When an O atom (bonded to 3 Al at 1.74 to 1.84 Å; 3.3 Å from the defect's centre; 1.4 Å into the amorphous Al2O3 from the interface at the N face (000-1) of Al0.25Ga0.75N) at an N dangling bond (backed by two Ga and one Al) with O in place of the N (charge 0; 1.2 Å into the Al0.25Ga0.75N from the interface at the N face (000-1) of Al0.25Ga0.75N) in a stack of Al2O3 on (0001) Al0.25Ga0.75N is calculated with PBEsol ΔSCF on HSE06 geometries (remark: atoms' shifts narrowly missed their lab check; one small model of the interface; the glass has partly ordered), the O 1s BE shift (reference: mean peak position inside the amorphous Al2O3, defect absent) is 0.14 eV, the O 1s core-level shift in the initial-state approximation, relative to the average for atoms inside the amorphous Al2O3 in the absence of the defect is 0.10 eV and the final-state shift ΔEFS(O 1s) vs. the mean line inside a-Al2O3 without the defect is 0.04 eV.
We ran r2SCAN molecular dynamics on the recoil ejection of F from the surface of clean Al(110) surface after addition of 13.3 F/nm² (individual trajectory of fluorine recoiling perpendicularly outward from the very top of the slab, initial kinetic energy 9.392 eV, 1 F–Al bond to the surface, 0 K, 0.90 nm² cell) and found that its maximum restoring force on the F atom is 4.10 eV/Å, its height of the F atom above its initial position when the force peaks is 0.80 Å, its emission angle with respect to the normal at the moment the fluorine escapes the surface is 28 deg, its E∥ of F as it clears the surface is 0.47 eV, its total kinetic energy of the slab atoms at the moment the F comes clear is 0.61 eV and its max atomic displacement (slab atoms, at the time of F escape) is 0.65 Å.
We ran DD-r2SCAN on a H–H defect pair (H_i–H_i) in beta-Si3N4 (space group #176) (M_tot = 1 μ_B at q = -1, M_tot = 0 μ_B at q = -2, metastable state at q = -2) (remark: one charge is never the lowest (negative U); a lower electronic state was found; the pair isn't bound at some charges; such barriers missed their lab check, and real ones can be far lower) and found that its classical electron capture barrier at charge -1 from the configuration coordinate diagram is 0.15 eV, its Marcus barrier for conduction-band electron capture by the -1 charge state is 0.14 eV and its Marcus barrier height for hole trapping at the defect with charge -2 is 2.45 eV.
When a substrate-free ZrO2 film 5 cation layers thick, cut parallel to the (111) plane of the cubic Fm-3m crystal (F substituted for O at 2 F per O, 2 O replaced per 45 Å² on each face) is calculated with r2SCAN+rVV10 (remark: not checked against measurements; the film left that phase as it relaxed, and what it became depends on the search), the average surface M–O_4c bond length is 2.26 Å and the average Bader charge of surface O_4c is -1.35 e.
We ran PBEsol on HSE06 geometries on a C–Li defect pair (C_N–Li_Al) in wurtzite AlN (space group #186) (charge 0, spin 1/2, about Cs symmetry, nucleus: N with 4 Al at 1.88 to 1.92 Å, 3.3 Å from the atom with the most spin, mean of 2 alike) (remark: this charge is never the stable one; the sign means little, as η is near 1) and found that its e²Qq/h (¹⁴N) is -0.49 MHz.
When W self-diffusion along the Σ11 (332)[1-10] symmetric tilt grain boundary in bcc W is calculated with r²SCAN (remark: this method missed its lab check), the tungsten vacancy formation energy is 2.01 eV and the W self-interstitial atom formation energy is 2.89 eV.
We ran r²SCAN on a Zn atom (bonded to 5 O; 3.82 Å from the defect) at an O vacancy holding one H (charge -1; as H on metal; the missing O was bonded to 2 Ga and 1 Zn; nearest metals Ga at 1.5 Å, Ga at 1.6 Å, Zn at 2.0 Å, Ga at 3.5 Å and Zn at 3.5 Å) in amorphous indium gallium zinc oxide with an atomic ratio of In:Ga:Zn = 1:3:2 (remark: such values missed their lab check; a learned potential made the glass; metals trap two of the electrons, and in HSE06 such forms are almost never as stable as charge +1) and found that its ⁶⁷Zn quadrupole coupling constant (C_Q) is -19.5 MHz and its asymmetry parameter η of the electric field gradient tensor is 0.78.
When the elementary step CH2NH* → CH2N* + H* at the Al/Ru-terminated (110) surface of RuAl is calculated with optB88-vdW//rev-vdW-DF2 (remark: not checked against measurements), the surface reaction energy ΔE, each adsorbate in its own cell is -0.61 eV.
We ran HSE06 on r2SCAN geometries on an O atom (bonded to 1 In and 2 Ga at 1.84 to 2.14 Å) in amorphous indium gallium zinc oxide with an atomic ratio of In:Ga:Zn = 1:4:1 (pristine, quenched model 8) (remark: such values missed their lab check; a learned potential made the glass) and found that its electric quadrupole coupling constant C_Q of the O-17 nucleus is 5.55 MHz.
When V on Ta's site in TaSi2 (space group P6222) (rich limits set by the pure elements or spontaneous vacancies, ignoring other compounds) is calculated with r²SCAN (remark: not checked against measurements), the solution energy of V under Ta-rich conditions, relative to bulk V is 0.22 eV and the solution energy of V under Si-rich conditions, relative to bulk V is -1.16 eV.
We ran HSE06-D3(BJ)//r2SCAN+rVV10 on the ligand transfer F* + AlCl(CH3)2 → CH3* + AlFCl(CH3), which hands CH3 to a top La atom (originally bonded to 9 F; already with 1 CH3 in place of as many F) on (0001)-oriented LaF3 surface (surface area of 1.33 nm² per cell) (remark: r2SCAN+rVV10 missed its lab check on barriers; a higher saddle may lie on the way; a lower path may exist) and found that its activation barrier relative to the adsorbed state is 2.14 eV, its ETS relative to the separated reactants is 0.20 eV and its reverse activation energy from the adsorbed products is 0.61 eV.
We ran LAK on r2SCAN geometries on a metal with a share of the trapped electrons at an O vacancy holding one H (charge -1; with two electrons trapped on metals) in amorphous In-Ga-Zn oxide (In:Ga:Zn = 10:1:1) (remark: such values missed their lab check, which had only other elements; a learned potential made the glass; most sites may ionize in a larger cell; some sites aren't minima in HSE06; some sites include a lasting rearrangement of the glass; most sites are probably less stable than at charge +1) and found that its mean magnitude of the ¹¹⁵In quadrupolar coupling constant C_Q over 33 sites where that atom is In is 240 MHz, its min abs(C_Q) for ¹¹⁵In over 33 sites where that atom is In is 95 MHz, its largest absolute ¹¹⁵In quadrupole coupling constant C_Q among 33 sites where the atom is In is 473 MHz, its spread (1 s.d.) in the absolute value of the nuclear quadrupole coupling constant C_Q of ¹¹⁵In among 33 sites where the atom is indium is 87 MHz, its mean magnitude of the ¹¹⁵In quadrupolar coupling constant C_Q over the 6 sites coordinated by 3 O is 233 MHz and its site-averaged ¹¹⁵In quadrupolar coupling magnitude abs(C_Q) over 4 sites bonded to 3 O and 1 H is 194 MHz.
We ran optB88-vdW//rev-vdW-DF2 on the dissociation of adsorbed CH3CH2I into adsorbed C2H5 and I on I-precovered Ru(0001) (4.9 I atoms per nm²) (in-plane cell area 1.02 nm²) (remark: not checked against measurements) and found that its surface reaction energy ΔE, each adsorbate in its own cell is -0.59 eV.
We ran r2SCAN-D4//ωB97X-D3(BJ) on the gas-phase dissociative ionization e⁻ + ScCl3(py) → ScCl3 + pyridine⁺ + 2 e⁻ (py: pyridine) (remark: not checked against measurements) and found that its thermochemical threshold at 0 K is 10.53 eV.
When a Cu–Li defect pair (Cu_Zn–Li_i) in B4 ZnO (charge 0, Cs symmetry, local vibrational mode: the 5th highest of 7, mainly a stretch of O-Li, in a phonon gap) is calculated with r²SCAN, the mode kinetic energy fraction on O at 2.13 Å from the defect's Li is 0.25, the fractional contribution of the defect's lithium atom to the kinetic energy of the mode is 0.14, the mode kinetic energy fraction on O at 1.96 Å from the defect's Li is 0.12, the fraction of the mode's kinetic energy on a nearby O atom is 0.08, the fraction of the mode's kinetic energy on an O atom 1.85 Å from the defect's Li (larger fraction of 2 such atoms) is 0.06 and the kinetic energy distribution (KED) fraction for the more weakly contributing of 2 O atoms located 1.85 Å from the defect Li is 0.05.
When the band of the Si-O stretch of OH bonded to Si (mixed with the motion of the slab's own bonds; 3 modes per cell) at the reacting site after the step O-H* + HfBr4 → O-HfBr3* + HBr on α-cristobalite SiO2(101) with 4.9 single silanols per nm² (1.6 nm² cell) is calculated with GGA-PBEsol (remark: such values missed their lab check in r2SCAN+rVV10; the product may have lower forms), the harmonic freq. (intensity-weighted avg.) is 955 cm^-1.